Calculated properties

hybrid DFT (HSE06) predicts that yttrium incorporated on the hafnium sublattice adjacent to interstitial hydrogen (Y_Hf–H_i) in ordered Hf0.5Zr0.5O2 (space group Pc, #7) (polar orthorhombic phase, Hf and Zr in alternate (001) planes, charge -1, spin 1/2, about C1 symmetry, nucleus: Y with 7 O at 2.16 to 2.38 Å and 1 H at 2.41 Å, part of the defect, 3.39 Å from the atom with the most spin) (remark: this charge is never the stable one) has a net spin on the atom (in its Voronoi cell) of 0.021 electrons, a net p spin on the atom (in its PAW sphere) of 0.003 electrons, a net d spin on the atom (in its PAW sphere) of 0.024 electrons and a net f spin on the atom (in its PAW sphere) of 0.003 electrons.